Simulation summary

Compound	Case	Method	Remark	Energy of the heaped or upright form less the flat-lying form [eV]
platinum cluster (n = 6) on a monolayer MoSe2 support	no reaction with the surface	HSE06+D3(BJ)//r²SCAN+rVV10	the same calculation in r2SCAN+rVV10 missed its lab check; the program warned about an electronic state	-1.08